{"compound": "tetragonal Lu4BiSbS4", "space_group": "No. 123", "method": "DFT (PBEsol)", "wavenumber of the lowest-lying optical phonon at the Brillouin zone centre (negative if imaginary) [cm-1]": -29.25}
{"compound": "antiperovskite La3InN", "system": "biaxially strained by +4.5% in the (001) plane", "method": "PET-OMat-S (machine-learned potential)", "wavenumber of the lowest-lying optical phonon at the Brillouin zone centre (negative if imaginary) [cm-1]": 66.48}
{"compound": "tetragonal IrTi4Al5 intermetallic", "space_group": "No. 123", "method": "HSE06 hybrid DFT", "wavenumber of the lowest-lying optical phonon at the Brillouin zone centre (negative if imaginary) [cm-1]": 71.71}
{"compound": "tetragonal lutetium molybdenum oxide (LuMoO4)", "space_group": "No. 141", "method": "DFT (PBEsol)", "wavenumber of the lowest-lying optical phonon at the Brillouin zone centre (negative if imaginary) [cm-1]": -309.3}
{"compound": "monoclinic TaW2Ti4Nb2 intermetallic", "space_group": "No. 12", "method": "MACE-MPA-0 (machine-learned potential)", "wavenumber of the lowest-lying optical phonon at the Brillouin zone centre (negative if imaginary) [cm-1]": 90.03}
{"compound": "orthorhombic magnesium zinc arsenide (Mg2ZnAs2)", "space_group": "No. 72", "method": "PET-OMat-S (machine-learned potential)", "wavenumber of the lowest-lying optical phonon at the Brillouin zone centre (negative if imaginary) [cm-1]": 71.07}
{"compound": "tetragonal Sc3Cu2Li intermetallic", "space_group": "No. 123", "method": "DFT (PBEsol)", "wavenumber of the lowest-lying optical phonon at the Brillouin zone centre (negative if imaginary) [cm-1]": 85.46}
{"compound": "CH3BrClF", "space_group": "Pnma", "method": "r²SCAN+D3(BJ)", "wavenumber of the lowest-lying optical phonon at the Brillouin zone centre (negative if imaginary) [cm-1]": 32.70}
{"compound": "TaAg2Al5", "space_group": "I4/mmm", "method": "DFT (PBEsol)", "wavenumber of the lowest-lying optical phonon at the Brillouin zone centre (negative if imaginary) [cm-1]": 80.87}
{"compound": "orthorhombic Ru2Co3Rh intermetallic", "space_group": "No. 25", "method": "MACE-MPA-0 (machine-learned potential)", "wavenumber of the lowest-lying optical phonon at the Brillouin zone centre (negative if imaginary) [cm-1]": 90.32}
{"compound": "rhombohedral magnesium lanthanum niobium oxide (MgLa2NbO6)", "space_group": "No. 148", "method": "PET-OMat-S (machine-learned potential)", "wavenumber of the lowest-lying optical phonon at the Brillouin zone centre (negative if imaginary) [cm-1]": 51.94}
{"compound": "triclinic C16H12N2O8PtS4", "space_group": "No. 2", "system": "at 4 GPa", "method": "HSE06+D3(BJ)", "remark": "doubtful: the cell isn't fully relaxed", "wavenumber of the lowest-lying optical phonon at the Brillouin zone centre (negative if imaginary) [cm-1]": 71.85}
{"compound": "cubic C4H12Br4FeP", "space_group": "No. 216", "system": "biaxially strained by -1% in the (001) plane", "method": "rVV10", "wavenumber of the lowest-lying optical phonon at the Brillouin zone centre (negative if imaginary) [cm-1]": 39.41}
{"compound": "rhombohedral sodium strontium arsenide (Na4SrAs2)", "space_group": "No. 166", "method": "PET-MAD-S 1.6 (machine-learned potential)", "wavenumber of the lowest-lying optical phonon at the Brillouin zone centre (negative if imaginary) [cm-1]": 81.80}
{"compound": "hexagonal molybdenum monophosphide", "space_group": "No. 194", "method": "DFT (PBEsol)", "wavenumber of the lowest-lying optical phonon at the Brillouin zone centre (negative if imaginary) [cm-1]": 176.3}
{"compound": "CaAl2S4", "space_group": "I422", "method": "DFT (PBEsol)", "wavenumber of the lowest-lying optical phonon at the Brillouin zone centre (negative if imaginary) [cm-1]": 74.10, "ε∞ (isotropic average)": 5.277, "static refractive index n(0) averaged over directions": 2.297, "optical birefringence (extraordinary minus ordinary)": 0.131}
{"compound": "fluorite-type gold dialuminide", "method": "PET-OMAD-S (machine-learned potential)", "wavenumber of the lowest-lying optical phonon at the Brillouin zone centre (negative if imaginary) [cm-1]": 221.4}
{"compound": "hexagonal NbNi3 intermetallic", "space_group": "No. 194", "method": "SevenNet-0 (machine-learned potential)", "wavenumber of the lowest-lying optical phonon at the Brillouin zone centre (negative if imaginary) [cm-1]": 92.34}
{"compound": "tetragonal CaTaNbCo3 intermetallic", "space_group": "No. 139", "method": "DFT (PBEsol)", "wavenumber of the lowest-lying optical phonon at the Brillouin zone centre (negative if imaginary) [cm-1]": 66.77}
{"compound": "monoclinic Ta3Nb7 intermetallic", "space_group": "No. 12", "method": "PET-MAD-S 1.6 (machine-learned potential)", "wavenumber of the lowest-lying optical phonon at the Brillouin zone centre (negative if imaginary) [cm-1]": 75.12}
{"compound": "orthorhombic lead copper oxide (PbCuO2)", "space_group": "No. 65", "method": "DFT (PBEsol)", "wavenumber of the lowest-lying optical phonon at the Brillouin zone centre (negative if imaginary) [cm-1]": -40.96}
{"compound": "tetragonal calcium magnesium gold nitride (Ca2MgAuN)", "space_group": "No. 123", "method": "DFT (PBEsol)", "wavenumber of the lowest-lying optical phonon at the Brillouin zone centre (negative if imaginary) [cm-1]": 57.43}
{"compound": "Zr4WC4", "space_group": "I4/m", "method": "HSE06 hybrid DFT", "wavenumber of the lowest-lying optical phonon at the Brillouin zone centre (negative if imaginary) [cm-1]": 162.7}
{"compound": "Sc2PSbO8", "space_group": "Cmmm", "method": "DFT (PBEsol)", "wavenumber of the lowest-lying optical phonon at the Brillouin zone centre (negative if imaginary) [cm-1]": 116.2}
{"compound": "rhombohedral Mg2RhAl3 intermetallic", "space_group": "No. 166", "method": "PET-MAD-S 1.6 (machine-learned potential)", "wavenumber of the lowest-lying optical phonon at the Brillouin zone centre (negative if imaginary) [cm-1]": 114.6}
{"compound": "Ta5Cu3", "space_group": "P4/mmm", "method": "PET-OMAD-S (machine-learned potential)", "wavenumber of the lowest-lying optical phonon at the Brillouin zone centre (negative if imaginary) [cm-1]": 48.16}
{"compound": "orthorhombic MnFe3PdPt5 intermetallic", "space_group": "No. 25", "method": "DFT (PBEsol)", "remark": "not the ground state", "wavenumber of the lowest-lying optical phonon at the Brillouin zone centre (negative if imaginary) [cm-1]": 43.42}
{"compound": "orthorhombic Co7Ni5 intermetallic", "space_group": "No. 25", "method": "MACE-MPA-0 (machine-learned potential)", "wavenumber of the lowest-lying optical phonon at the Brillouin zone centre (negative if imaginary) [cm-1]": 109.1}
{"compound": "trigonal Co6NiTa2V2 intermetallic", "space_group": "No. 156", "method": "MACE-MPA-0 (machine-learned potential)", "wavenumber of the lowest-lying optical phonon at the Brillouin zone centre (negative if imaginary) [cm-1]": 59.52}
{"compound": "AgCo3Al4", "space_group": "P4/mmm", "method": "PET-OMat-S (machine-learned potential)", "wavenumber of the lowest-lying optical phonon at the Brillouin zone centre (negative if imaginary) [cm-1]": 65.55}
{"compound": "tetragonal BaCd4GeSi2", "space_group": "No. 123", "method": "SevenNet-0 (machine-learned potential)", "wavenumber of the lowest-lying optical phonon at the Brillouin zone centre (negative if imaginary) [cm-1]": 43.37}
{"compound": "Ti4W5", "space_group": "P-3m1", "method": "EAM (force field)", "wavenumber of the lowest-lying optical phonon at the Brillouin zone centre (negative if imaginary) [cm-1]": 102.4}